Calculated properties

V4C3 (space group Cmmm) was studied in SCAN+rVV10, where its density of electronic states g(E) within roughly 0.2 eV on either side of the Fermi level equals 0.565 states/eV per atom.
RhRu$_6$Ti (space group Fm$\bar{3}$m) was studied in HISS, where its density of electronic states g(E) within roughly 0.2 eV on either side of the Fermi level equals 0.836 states/eV per atom.
Within PBEsol+SOC, SnAu$_4$Ag (space group F$\bar{4}$3m) is found to have a density of electronic states g(E) within roughly 0.2 eV on either side of the Fermi level of 0.584 states/eV per atom.
Within PBEsol, InCu$_2$ (space group Cmcm) (under 8 GPa pressure) is found to have a density of electronic states g(E) within roughly 0.2 eV on either side of the Fermi level of 0.270 states/eV per atom.
Within HSE06+D3(BJ), V$_2$CP$_2$ (space group C2/m) is found to have a density of electronic states g(E) within roughly 0.2 eV on either side of the Fermi level of 0.252 states/eV per atom.
Within vdW-DF-cx, CaIrCu (space group Imma) is found to have a density of electronic states g(E) within roughly 0.2 eV on either side of the Fermi level of 0.777 states/eV per atom.
RuHfK$_2$O$_6$ (space group Fm$\bar{3}$m) was studied in PBEsol, where its density of electronic states g(E) within roughly 0.2 eV on either side of the Fermi level equals 0.489 states/eV per atom, its spin polarization around the Fermi energy equals 7.54 % and its largest local magnetic moment (spin contribution) equals 0.127 μ_B.
Within HSE06, Ag$_2$Sc$_3$ (space group P$\bar{3}$m1) is found to have a density of electronic states g(E) within roughly 0.2 eV on either side of the Fermi level of 0.727 states/eV per atom.